aqueous [Cu(NH3)6]²⁺, octahedral, doublet
functional: ωB97M-V/SMD//B3LYP-D4 with no outer waters
energy of the highest occupied molecular orbital: -9.245 eV
orbital energy of the possibly diffuse LUMO: 0.164 eV
continuum-model energy of solvation: -777.2 kJ mol⁻¹
electric dipole moment μ (centre-of-mass origin): 0.18 D

aqueous [WO2(OH)(H2O)3]⁺ ion, distorted octahedral coordination, spin singlet
functional: ωB97M-V/SMD//B3LYP-D4 with no outer waters
energy of the highest occupied molecular orbital: -11.194 eV
orbital energy of the possibly diffuse LUMO: 0.139 eV
continuum-model energy of solvation: -461.3 kJ mol⁻¹
electric dipole moment μ (centre-of-mass origin): 18.10 D

[La(C6H5O7)(H2O)6] in aqueous solution, tricapped trigonal prismatic, singlet, ligand bound by 3 carboxyl O, protonated at alcohol O; ligand, in any protonation state: citrate
functional: ωB97M-V/SMD//B3LYP-D4 with no outer waters
energy of the highest occupied molecular orbital: -9.665 eV
orbital energy of the possibly diffuse LUMO: 0.408 eV
continuum-model energy of solvation: -378.3 kJ mol⁻¹
total dipole μ_tot: 25.68 D

aqueous [Cu(CH5N)(H2O)3]⁺ ion, roughly seesaw, singlet, ligand bound by 1 amine N; ligand, in any protonation state: methylamine
functional: ωB97M-V/SMD//B3LYP-D4 with no outer waters
energy of the highest occupied molecular orbital: -8.311 eV
orbital energy of the possibly diffuse LUMO: 0.553 eV
continuum-model energy of solvation: -256.6 kJ mol⁻¹
electric dipole moment μ (centre-of-mass origin): 2.18 D

aqueous [Ge(OH)3(H2O)2]⁺, trigonal bipyramidal, singlet
functional: ωB97M-V/SMD//B3LYP-D4 with no outer waters
energy of the highest occupied molecular orbital: -11.802 eV
orbital energy of the possibly diffuse LUMO: 0.282 eV
continuum-model energy of solvation: -369.7 kJ mol⁻¹
electric dipole moment μ (centre-of-mass origin): 2.93 D

[Hf(HPO4)(H2PO4)(OH)(H2O)3] in aqueous solution, pentagonal bipyramidal, singlet, ligand bound by 3 phosphoryl O, protonated at phosphoryl O ×3; ligand, in any protonation state: phosphate
functional: ωB97M-V/SMD//B3LYP-D4 with no outer waters
energy of the highest occupied molecular orbital: -10.490 eV
orbital energy of the possibly diffuse LUMO: 0.491 eV
continuum-model energy of solvation: -379.1 kJ mol⁻¹
total dipole μ_tot: 31.47 D

[VO(H3SiO4)(OH)2] in aqueous solution, tetrahedral, singlet, ligand bound by 1 O, protonated at O ×3; ligand, in any protonation state: silicate
functional: ωB97M-V/SMD//B3LYP-D4 with no outer waters
energy of the highest occupied molecular orbital: -11.484 eV
orbital energy of the possibly diffuse LUMO: -0.313 eV
continuum-model energy of solvation: -99.8 kJ mol⁻¹
total dipole μ_tot: 2.35 D

aqueous [MoO3(C2H5O2)]⁻, tetrahedral, singlet, ligand bound by 1 alcohol O, protonated at alcohol O; ligand, in any protonation state: ethylene glycol
functional: ωB97M-V/SMD//B3LYP-D4 with no outer waters
energy of the highest occupied molecular orbital: -10.064 eV
orbital energy of the possibly diffuse LUMO: 0.926 eV
continuum-model energy of solvation: -265.1 kJ mol⁻¹
electric dipole moment μ (centre-of-mass origin): 7.11 D